| compound | system | functional | remark | result |
|---|---|---|---|---|
| In on Al's site near the interface of amorphous Al2O3 on amorphous InGaZnO4 | 5.1 Å into the amorphous Al2O3 from interface 1, at a site bonded to 5 O | HSE06 | one site in one model; shallow levels aren't counted | Fermi-level-independent charge state in the band gap of amorphous InGaZnO₄ 0.00 e |
| interstitial H near the interface of SiO2 on 4H-SiC(1-100) | 0.1 Å into the 4H-SiC from interface 1, bonded to 1 O at charge +1, bonded to 1 O at charge -1 | HSE06 | one site in one model; its depth differs with its charge; this method missed its lab check | thermodynamic transition level ε(+1/0) relative to the 4H-SiC valence band maximum 2.14 eV; +1/0 defect level measured down from the conduction-band bottom of 4H-SiC 1.00 eV; +1/0 CTL referenced to the VBM of amorphous SiO₂ 4.28 eV; (+1/0) charge transition level below the CBM of amorphous SiO₂ 3.19 eV |
| H₂O + F → HF + OH reaction with all species adsorbed on Mo(111) | - | rev-vdW-DF2 | this method missed its lab check; a lower minimum lies just before the saddle | barrier height from the separately adsorbed reactants 0.55 eV |
| gaseous Ru(C2H4)(CO)2 | name: dicarbonyl(ethylene)ruthenium | B2GP-PLYP-D3(BJ)//ωB97X-D3(BJ) | - | electronic energy of the triplet state with respect to the singlet state 0.71 eV |
| O-site N dopant in amorphous InGaZnO (In/Ga/Zn = 2/2/1) | on the site of the oxygen atom that had bonds of 1.83, 1.99 and 2.18 Å to Ga, Zn and In, EF at the bottom of the conduction band, with respect to ½N₂ and ½O₂ | DD-PBE0 | a learned potential made the glass; not checked against measurements, and a related check on crystals missed; one site in one model | formation energy in charge state +1 6.10 eV; formation energy in charge state -1 3.71 eV |
| amorphous indium gallium oxide with an atomic In:Ga ratio of 1:5 | In atom (with a share of the trapped electrons; neighbours O at 2.23, 2.43, 2.44 and 2.44 Å; nearest metal Ga at 3.04 Å; 2.01 Å from the defect) at an O vacancy holding one H (charge -1; as H on metal; the missing O was bonded to 1 In and 2 Ga; nearest metals Ga at 1.9 Å, In at 2.0 Å, Ga at 2.4 Å, Ga at 3.4 Å and Ga at 3.6 Å) | r2SCAN ΔSCF | not checked against measurements; a learned potential made the glass; metals trap two of the electrons, and in HSE06 such forms are almost never as stable as charge +1; without the cell's charged background, about 0.2 eV higher per unit of positive charge | In 3d chemical shift in binding energy, referenced to the average of all In sites in the defect-free film -0.62 eV |
| HfCp(NMe2)3 adsorbed on hydroxylated anatase TiO2(001), with 4.7 terminal OH per nm² | molecular adsorption, coverage 0.78 nm⁻² | RPBE-D3//r2SCAN+rVV10 | not checked against measurements; the real surface's reconstruction is left out; at best metastable, as a reacted form is lower in r2SCAN+rVV10 | ΔE_ads (negative means binding) -0.84 eV |
| hydroxylated bixbyite In2O3(111), with 3.4 bridging OH per nm² | reaction O-H* + Si2Cl6 → O-Si(SiCl3)Cl2* + HCl (first ligand exchange; SiCl3 = trichlorosilyl), 1.78 nm² cell | transition-state theory on ωB97M-V//r2SCAN+rVV10 | r2SCAN+rVV10 missed its lab check on barriers; other bonds change too | common logarithm of the rate constant in s⁻¹ for the adsorbed reactant to cross the barrier at 100 °C 4.9; common logarithm of the rate constant in s⁻¹ for the adsorbed reactant to cross the barrier at 200 °C 6.4; common logarithm of the rate constant in s⁻¹ for the adsorbed reactant to cross the barrier at 300 °C 7.4; common logarithm of the rate constant in s⁻¹ for the adsorbed reactant to cross the barrier at 400 °C 8.0 |